First-principles data

| Crystal | Space group | Theory | Remark | Theoretical band gap [eV] |
|---|---|---|---|---|
| trigonal Ag<sub>2</sub>PtMg<sub>3</sub> | P-3m1, no. 164 | r2SCAN | - | 0.00 |
| orthorhombic MgNiCrO<sub>9</sub>P<sub>2</sub> | Pnma, no. 62 | HSE06 | - | 2.46 |
| NaMgBeF5 | C2/c | HSE06 | - | 9.53 |
| KRb2Cs3F6 | C2/m | r2SCAN | - | 6.33 |
| Cs3GdO3 | C2/m | HSE06 | - | 3.52 |
| monoclinic cerium disilicate | P2<sub>1</sub>/c, no. 14 | HSE06 | - | 4.36 |
| orthorhombic ZnSr<sub>3</sub>Ge<sub>2</sub> | Pnma, no. 62 | HSE06 | - | 0.00 |
| monoclinic W<sub>2</sub>SrO<sub>6</sub> | C2/m, no. 12 | HSE06 | - | 1.84 |
| orthorhombic AlScSr<sub>2</sub>O<sub>5</sub> | Cmc2<sub>1</sub>, no. 36 | HSE06 | - | 5.62 |
| Tb2InGe2 | P4/mbm | r2SCAN | 4f levels left out | 0.00 |
| monoclinic LiGaN<sub>4</sub>H<sub>8</sub> | P2<sub>1</sub>, no. 4 | HSE06 | - | 4.60 |
| tetragonal CrMg<sub>2</sub>F<sub>6</sub> | P4<sub>2</sub>/mnm, no. 136 | HSE06 | - | 3.72 |
| triclinic C<sub>12</sub>H<sub>11</sub>Cl<sub>2</sub>HgNOS | P-1, no. 2 | r²SCAN+rVV10 | - | 2.80 |
| monoclinic AuBaN | C2/m, no. 12 | HSE06 | - | 0.00 |
| Sc6TiS8 | Fm-3m | HSE06 | - | 0.00 |
| rhombohedral SrTlSeI | R3m, no. 160 | HSE06 | - | 3.11 |
| cubic ordered Cd<sub>0.25</sub>Zn<sub>0.75</sub>Te | P-43m, no. 215 | GW (G0W0 from r²SCAN) | - | 2.28 |
| monoclinic LaSrN<sub>2</sub> | C2/m, no. 12 | HSE06 | - | 0.00 |
| C12H16MgO8 | P21/c | HSE06 | - | 4.62 |
| orthorhombic Au<sub>3</sub>AgCs<sub>4</sub> | Pmm2, no. 25 | HSE06 | - | 0.00 |
| Mn2UPuO8 | Cmmm | HSE06 | - | 0.00 |
| CaAg2InCl8 | P2/m | HSE06 | - | 0.69 |
| SrAu2GeS4 | I222 | HSE06 | - | 1.49 |
| tetragonal RuMnSr<sub>3</sub>O<sub>7</sub> | I4mm, no. 107 | r²SCAN+U | - | 0.00 |